formula	space group	system	method	remark	result
titanium disilicide (TiSi₂)	Fddd, No. 70	Cl interstitial migration, stable configuration: substitutional Cl on the Si sublattice plus the ejected Si atom	RPBE on rescaled r2SCAN geometries	not checked against measurements	migration energy for three-dimensional diffusion excluding zero-point energy 1.42 eV; E_m for 3D diffusion (incl. r2SCAN ZPE) 1.41 eV
V2AlC	P63/mmc	H migration by the interstitial mechanism	RPBE on rescaled r2SCAN geometries	not checked against measurements	migration energy for three-dimensional diffusion excluding zero-point energy 2.03 eV; E_m for 3D diffusion (incl. r2SCAN ZPE) 2.13 eV
Mo	Im-3m	He migration by the interstitial mechanism	RPBE on rescaled r2SCAN geometries	not checked against measurements	migration energy for three-dimensional diffusion excluding zero-point energy 0.06 eV; E_m for 3D diffusion (incl. r2SCAN ZPE) 0.05 eV
tantalum carbide (TaC)	Fm-3m, No. 225	N interstitial migration	PBEsol on rescaled r2SCAN geometries	not checked against measurements	migration energy for three-dimensional diffusion excluding zero-point energy 0.98 eV; E_m for 3D diffusion (incl. r2SCAN ZPE) 0.92 eV
titanium trialuminide (TiAl₃)	I4/mmm, No. 139	Cl interstitial migration	PBEsol on rescaled r2SCAN geometries	not checked against measurements	migration energy for three-dimensional diffusion excluding zero-point energy 0.65 eV; E_m for 3D diffusion (incl. r2SCAN ZPE) 0.63 eV
copper (Cu)	Fm-3m, No. 225	N interstitial migration	PBEsol on rescaled r2SCAN geometries	the same calculation in r2SCAN missed its lab check on diffusivities	migration energy for three-dimensional diffusion excluding zero-point energy 1.10 eV; E_m for 3D diffusion (incl. r2SCAN ZPE) 1.07 eV
ruthenium monosilicide (RuSi)	Pm-3m, No. 221	S interstitial migration	r2SCAN+rVV10 on rescaled r2SCAN geometries	not checked against measurements; the small cell strains the interstitial, raising its energy; the small cell strains the saddle, raising its energy	migration energy for three-dimensional diffusion excluding zero-point energy 1.08 eV; E_m for 3D diffusion (incl. r2SCAN ZPE) 1.07 eV
tantalum (Ta)	Im-3m, No. 229	F interstitial migration	r2SCAN+rVV10 on rescaled r2SCAN geometries	not checked against measurements	migration energy for three-dimensional diffusion excluding zero-point energy 0.51 eV; E_m for 3D diffusion (incl. r2SCAN ZPE) 0.51 eV
scandium trialuminide (Al₃Sc)	Pm-3m, No. 221	B interstitial migration	r²SCAN	not checked against measurements	migration energy for three-dimensional diffusion excluding zero-point energy 1.70 eV; ZPE-corrected migration barrier for 3D diffusion 1.66 eV
tungsten (W)	Im-3m, No. 229	B interstitial migration	RPBE on rescaled r2SCAN geometries	the same calculation in r2SCAN missed its lab check on diffusivities	migration energy for three-dimensional diffusion excluding zero-point energy 1.59 eV; E_m for 3D diffusion (incl. r2SCAN ZPE) 1.55 eV
cobalt (Co)	Fm-3m, No. 225	O interstitial migration, FM spin configuration	r2SCAN on rescaled RPBE geometries	the same calculation in RPBE missed its lab check on diffusivities; this functional tends to overestimate metals' moments	migration energy for three-dimensional diffusion excluding zero-point energy 1.27 eV; ZPE-corrected 3D migration barrier (ZPE from RPBE) 1.26 eV
hafnium nitride (HfN)	Fm-3m, No. 225	F interstitial migration	RPBE on rescaled r2SCAN geometries	not checked against measurements	migration energy for three-dimensional diffusion excluding zero-point energy 1.61 eV; E_m for 3D diffusion (incl. r2SCAN ZPE) 1.58 eV
nickel monoaluminide (NiAl)	Pm-3m, No. 221	B interstitial migration	RPBE on rescaled r2SCAN geometries	not checked against measurements; one hop wasn't confirmed by a DFT saddle, so a barrier may be higher; a lower path may have been missed	migration energy for three-dimensional diffusion excluding zero-point energy 0.19 eV; E_m for 3D diffusion (incl. r2SCAN ZPE) 0.15 eV
titanium nitride (TiN)	Fm-3m, No. 225	O interstitial migration	r²SCAN	not checked against measurements	migration energy for three-dimensional diffusion excluding zero-point energy 1.30 eV; ZPE-corrected migration barrier for 3D diffusion 1.25 eV
Mo₃Al	Pm-3n, No. 223	Cl interstitial migration	r2SCAN+rVV10 on rescaled r2SCAN geometries	not checked against measurements	migration energy for three-dimensional diffusion excluding zero-point energy 0.31 eV; E_m for 3D diffusion (incl. r2SCAN ZPE) 0.30 eV